DFT results

When a S dopant on an O site next to a Zr dopant on a Si site in α-quartz silica (total spin moment of 0 μB in the +2 charge state and 1 μB in the +1 charge state, with a metastable structure in the +2 charge state) is calculated with r2SCAN (remark: it has rearranged away from the named sites; one vibration describes it poorly; such values missed their lab check), the effective phonon energy ħΩ in charge state +2, along the +2/+1 configuration coordinate is 37 meV, the Huang–Rhys factor in charge state +1, starting from the geometry of charge state +2 is 150, the effective phonon energy ħΩ in charge state +1, along the +2/+1 configuration coordinate is 20 meV and the emission bandwidth at 0 K for electron capture by a center of charge +2 is 0.77 eV.
When a Si dopant on a Hf site next to a Si dopant on a Hf site in baddeleyite-type hafnia (spin-polarized, total moment 1 μB at charge state +1 and 0 μB at charge state 0) is calculated with r2SCAN (remark: such values missed their lab check), the effective phonon energy ħΩ in charge state +1, along the +1/0 configuration coordinate is 26 meV, the relaxation energy in charge state 0, from the equilibrium geometry of charge state +1 is 1.46 eV, the Huang–Rhys factor in charge state 0, starting from the geometry of charge state +1 is 40, the effective phonon energy ħΩ in charge state 0, along the +1/0 configuration coordinate is 32 meV and the emission bandwidth at 0 K for electron capture by a center of charge +1 is 0.62 eV.